clean W(110) surface, MoCl5 adsorbed on a full inhibitor layer of pyridine (bound by pyridine → C5H4N* + ½ H2; 4.7 per nm²), surface cell area 1.48 nm² | transition-state theory on r2SCAN+rVV10 (remark: not checked against measurements; each molecule is taken to wait as the bound ion; the adsorbed precursor is ionized, so this holds only at about one per cell; with estimated vibrations) | E_a(molecular desorption, 400 °C) in the Arrhenius rate law: 2.13 eV | log10 of the frequency factor for molecular desorption in s⁻¹ at 400 °C: 16.8 | common logarithm of k_des in s⁻¹ for the molecularly adsorbed species leaving intact at 250 °C: -3.7 | common logarithm of k_des in s⁻¹ for the molecularly adsorbed species leaving intact at 400 °C: 0.9 | common logarithm of k_des in s⁻¹ for the molecularly adsorbed species leaving intact at 550 °C: 3.8
amorphous SiO2 with 4.1 OH/nm², bis(acetylacetonato)dicarbonylruthenium adsorbed on a full inhibitor layer of acetic acid (bound by AcOH + OH* → C2H3O2* + H2O; 3.4 per nm²), surface cell area 1.45 nm² | transition-state theory on optB88-vdW//r2SCAN+rVV10 (remark: not checked against measurements; crowded by its periodic images; one patch of a glass that a learned potential made; the slab has a lower form; with estimated vibrations) | E_a(molecular desorption, 250 °C) in the Arrhenius rate law: 1.29 eV | common logarithm of k_des in s⁻¹ for the molecularly adsorbed species leaving intact at 150 °C: 3.3 | common logarithm of k_des in s⁻¹ for the molecularly adsorbed species leaving intact at 250 °C: 6.3 | common logarithm of k_des in s⁻¹ for the molecularly adsorbed species leaving intact at 350 °C: 8.2
amorphous Ta2O5 with 4.7 OH/nm², tricarbonyl(trimethylenemethane)ruthenium adsorbed on a full inhibitor layer of acetic acid (bound by AcOH + OH* → C2H3O2* + H2O; 3.9 per nm²), less one molecule per cell,, surface cell area 1.27 nm² | transition-state theory on ωB97M-V//r2SCAN+rVV10 (remark: not checked against measurements; one patch of a glass that a learned potential made; the slab has a lower form; with estimated vibrations) | E_a(molecular desorption, 250 °C) in the Arrhenius rate law: 1.10 eV | common logarithm of k_des in s⁻¹ for the molecularly adsorbed species leaving intact at 150 °C: 4.4 | common logarithm of k_des in s⁻¹ for the molecularly adsorbed species leaving intact at 250 °C: 7.0 | common logarithm of k_des in s⁻¹ for the molecularly adsorbed species leaving intact at 350 °C: 8.7
bare Ru(0001), (cyclopentadienyl)tris(dimethylamido)hafnium adsorbed on a full inhibitor layer of trimethoxy(propyl)silane (bound by Si(nPr)(OMe)3 → SiC6H15O3* + ½ H2; 1.9 per nm²), less one molecule per cell,, 1.57 nm² cell | transition-state theory on r2SCAN+rVV10 (remark: not checked against measurements; with estimated vibrations) | E_a(molecular desorption, 250 °C) in the Arrhenius rate law: 2.11 eV | log10 of the frequency factor for molecular desorption in s⁻¹ at 250 °C: 23.9 | common logarithm of k_des in s⁻¹ for the molecularly adsorbed species leaving intact at 150 °C: -1.3 | common logarithm of k_des in s⁻¹ for the molecularly adsorbed species leaving intact at 250 °C: 3.5 | common logarithm of k_des in s⁻¹ for the molecularly adsorbed species leaving intact at 350 °C: 6.8
amorphous Al2O3 with 7.2 OH/nm², pyrrole adsorbed, surface cell area 1.11 nm² | transition-state theory on rev-vdW-DF2//r2SCAN+rVV10 (remark: not checked against measurements; includes a surface proton's move; one patch of a glass that a learned potential made; the slab has a lower form) | E_a(molecular desorption, 250 °C) in the Arrhenius rate law: 0.78 eV | common logarithm of k_des in s⁻¹ for the molecularly adsorbed species leaving intact at 150 °C: 7.3 | common logarithm of k_des in s⁻¹ for the molecularly adsorbed species leaving intact at 250 °C: 9.1 | common logarithm of k_des in s⁻¹ for the molecularly adsorbed species leaving intact at 350 °C: 10.3 | common logarithm of k_des in s⁻¹ for the molecularly adsorbed species leaving intact at 450 °C: 11.1
bare TiN(100) slab, tetrakis(dimethylamido)zirconium adsorbed on a full inhibitor layer of acetic acid (bound by AcOH → C2H3O2* + ½ H2; 5.6 per nm²), less one molecule per cell,, surface cell area 1.78 nm² | transition-state theory on rev-vdW-DF2//r2SCAN+rVV10 (remark: not checked against measurements; its electronic state is in doubt; with estimated vibrations) | E_a(molecular desorption, 250 °C) in the Arrhenius rate law: 0.87 eV | common logarithm of k_des in s⁻¹ for the molecularly adsorbed species leaving intact at 150 °C: 8.6 | common logarithm of k_des in s⁻¹ for the molecularly adsorbed species leaving intact at 250 °C: 10.6 | common logarithm of k_des in s⁻¹ for the molecularly adsorbed species leaving intact at 350 °C: 11.9
amorphous HfO2 with 6.7 OH per nm², tetrakis(dimethylamido)hafnium adsorbed on a full inhibitor layer of ethanethiol (bound by EtSH + OH* → C2H5S* + H2O; 3.3 per nm²), less one molecule per cell,, 1.19 nm² cell | transition-state theory on ωB97M-V//r2SCAN+rVV10 (remark: not checked against measurements; one patch of a glass that a learned potential made; with estimated vibrations) | E_a(molecular desorption, 250 °C) in the Arrhenius rate law: 1.23 eV | common logarithm of k_des in s⁻¹ for the molecularly adsorbed species leaving intact at 150 °C: 4.4 | common logarithm of k_des in s⁻¹ for the molecularly adsorbed species leaving intact at 250 °C: 7.3 | common logarithm of k_des in s⁻¹ for the molecularly adsorbed species leaving intact at 350 °C: 9.1
amorphous TiO2 with 4.1 OH per nm², bis(ethylcyclopentadienyl)ruthenium adsorbed on a full inhibitor layer of acetylacetone (enol) (bound by Hacac + OH* → C5H7O2* + H2O; 2.0 per nm²), less one molecule per cell,, 1.46 nm² cell | transition-state theory on rev-vdW-DF2//r2SCAN+rVV10 (remark: not checked against measurements; one patch of a glass that a learned potential made; with estimated vibrations) | E_a(molecular desorption, 250 °C) in the Arrhenius rate law: 0.75 eV | common logarithm of k_des in s⁻¹ for the molecularly adsorbed species leaving intact at 150 °C: 9.3 | common logarithm of k_des in s⁻¹ for the molecularly adsorbed species leaving intact at 250 °C: 11.0 | common logarithm of k_des in s⁻¹ for the molecularly adsorbed species leaving intact at 350 °C: 12.2